Computed values

Ca$_3$TeSe$_2$ (space group Immm, orthorhombic) was studied in r2SCAN with spin–orbit coupling, where its r2SCAN gap with the coupling equals 1.93 eV.
Within r2SCAN with spin–orbit coupling, C$_{16}$H$_{13}$Br$_2$ClN$_2$O$_3$ (space group P2$_1$, monoclinic) is found to have a r2SCAN gap with the coupling of 3.55 eV.
NaAuH$_2$ (space group R$\bar{3}$m, rhombohedral) was studied in r2SCAN with spin–orbit coupling, where its r2SCAN gap with the coupling equals 2.03 eV.
C$_9$H$_7$BrN$_2$O$_4$ (space group P2$_1$, monoclinic) was studied in r2SCAN with spin–orbit coupling, where its r2SCAN gap with the coupling equals 2.16 eV.
Within r2SCAN with spin–orbit coupling, Na10CaSn12 (space group I-43m) is found to have a r2SCAN gap with the coupling of 0.93 eV.
Within r2SCAN with spin–orbit coupling, YAuSnS$_3$ (space group Pnma, orthorhombic) is found to have a r2SCAN gap with the coupling of 0.55 eV.
Within r2SCAN with spin–orbit coupling, BaLaAsO (space group Pmc2$_1$, orthorhombic) is found to have a r2SCAN gap with the coupling of 0.83 eV.
Within r2SCAN with spin–orbit coupling, ZnSnSbAs (space group R3m, rhombohedral) is found to have a r2SCAN gap with the coupling of 0.00 eV.
YSbO$_4$ (space group P$\bar{1}$, triclinic) was studied in r2SCAN with spin–orbit coupling, where its r2SCAN gap with the coupling equals 3.32 eV.
Within r2SCAN with spin–orbit coupling, MgCuAs (space group P6$_3$mc, hexagonal) is found to have a r2SCAN gap with the coupling of 0.00 eV.
Within r2SCAN with spin–orbit coupling, Cs$_2$Mo$_7$O$_{22}$ (space group C2/c, monoclinic) is found to have a r2SCAN gap with the coupling of 3.12 eV.
Within r2SCAN with spin–orbit coupling, Tl$_5$PS$_4$Cl$_2$ (space group Amm2, orthorhombic) is found to have a r2SCAN gap with the coupling of 1.51 eV.
Within r2SCAN with spin–orbit coupling, CaHfO$_3$ (space group P4/mbm, tetragonal) is found to have a r2SCAN gap with the coupling of 4.07 eV.
Within r2SCAN with spin–orbit coupling, Cs4HBr2Cl (space group P2/m) is found to have a r2SCAN gap with the coupling of 3.69 eV.
Within r2SCAN with spin–orbit coupling, Li$_4$Lu$_2$O$_5$ (space group Cmmm, orthorhombic) is found to have a r2SCAN gap with the coupling of 2.90 eV.
Within r2SCAN with spin–orbit coupling, ZnGeAsP (space group I212121) is found to have a r2SCAN gap with the coupling of 1.14 eV.
Within r2SCAN with spin–orbit coupling, CdAu$_2$I$_4$ (space group I$\bar{4}$, tetragonal) is found to have a r2SCAN gap with the coupling of 1.12 eV.
Ca$_3$Ga$_2$Ge$_3$O$_{12}$ garnet was studied in r2SCAN with spin–orbit coupling, where its r2SCAN gap with the coupling equals 3.96 eV.
Ba2ScTaSe6 (space group Fm-3m) was studied in r2SCAN with spin–orbit coupling, where its r2SCAN gap with the coupling equals 0.00 eV.
K$_2$MoO$_4$ (space group C2/m, monoclinic) was studied in r2SCAN with spin–orbit coupling, where its r2SCAN gap with the coupling equals 4.78 eV.
BaCaZr$_2$O$_6$ (space group Imm2, orthorhombic) was studied in r2SCAN with spin–orbit coupling, where its r2SCAN gap with the coupling equals 4.25 eV.
Ca$_3$Al$_2$(SO$_4$)(OH)$_2$F$_8$·2H$_2$O (space group C2/c, monoclinic) was studied in r2SCAN with spin–orbit coupling, where its r2SCAN gap with the coupling equals 6.61 eV.
Y$_2$Ge$_2$O$_7$ (space group P$\bar{1}$, triclinic) was studied in r2SCAN with spin–orbit coupling, where its r2SCAN gap with the coupling equals 4.26 eV.
C16H12ClFO2S (space group P-1) was studied in r2SCAN with spin–orbit coupling, where its r2SCAN gap with the coupling equals 2.77 eV.
Within r2SCAN with spin–orbit coupling, SrBiF$_7$ (space group P2$_1$/m, monoclinic) is found to have a r2SCAN gap with the coupling of 2.86 eV.
RbSi (space group P$\bar{4}$3n, cubic) was studied in r2SCAN with spin–orbit coupling, where its r2SCAN gap with the coupling equals 1.70 eV.
Within r2SCAN with spin–orbit coupling, Na5TlBr6 (space group C2/m) is found to have a r2SCAN gap with the coupling of 4.03 eV.
KCaScBr$_6$ (space group P$\bar{3}$1c, trigonal) was studied in r2SCAN with spin–orbit coupling, where its r2SCAN gap with the coupling equals 3.72 eV.
Experimentally, Tl3PS4 (Pnma) has a band gap of 2.2 eV (from P K emission and absorption edges, error 0.3 eV, X-ray emission and absorption). Tl3PS4 (space group Pnma) was studied in r2SCAN with spin–orbit coupling, where its r2SCAN gap with the coupling equals 2.06 eV.
Cs$_2$La$_2$CeO$_6$ (space group C2/m, monoclinic) was studied in r2SCAN with spin–orbit coupling, where its r2SCAN gap with the coupling equals 2.55 eV.
RbHSO$_4$ (space group P2$_1$/c, monoclinic) was studied in r2SCAN with spin–orbit coupling, where its r2SCAN gap with the coupling equals 6.28 eV.
Within r2SCAN with spin–orbit coupling, K$_3$NbO$_2$S$_2$ (space group Fmm2, orthorhombic) is found to have a r2SCAN gap with the coupling of 3.44 eV.